Computed values

Crystal  System  Functional  Remark  Additional s electron count in the atom's sphere compared with its defect-free value
a-Ga-Zn-O (cation ratio Ga:Zn = 1:5)  Zn atom (with a share of the trapped electrons; neighbours O at 1.97, 2.00 and 2.00 Å; nearest metal Zn at 2.35 Å; 4.81 Å from the defect) at interstitial H (charge -1; as a hydroxyl; nearest metals Zn at 2.4 Å, Zn at 2.5 Å, Zn at 2.6 Å, Zn at 2.6 Å and Zn at 2.8 Å)  r2SCAN meta-GGA  a learned potential made the glass; it may ionize in a larger cell; metals trap two of the electrons, and in HSE06 such forms are almost never as stable as charge +1; includes a lasting rearrangement of the glass  0.09